Calculated properties

vdW-DF3-opt2 gives CsLiHgF₆ in No. 163 (remark: doubtful: it includes the strain energy of another functional's geometry) a total energy with respect to the P312-ordered phase of -0.055 meV per atom.
HSE06 gives CsLiZrF6 in P-31c a total energy with respect to the P312-ordered phase of -0.179 meV per atom.